At the LAK on r2SCAN geometries level, an O atom (bonded to 2 In and 1 Ga; 3.14 Å from the defect) at an O vacancy holding one H (charge -1; as H on metal; the missing O was bonded to 1 In, 1 Ga and 1 Zn; nearest metals In at 2.0 Å, Zn at 2.0 Å, Ga at 2.0 Å, Ga at 3.0 Å and Zn at 3.7 Å) in underdense amorphous InGaZnO4 of density 4.75 g/cm³ (remark: such values missed their lab check; a learned potential made the glass; it may ionize in a larger cell; metals trap two of the electrons, and in HSE06 such forms are almost never as stable as charge +1) shows a ¹⁷O quadrupole coupling constant (C_Q) of -4.96 MHz.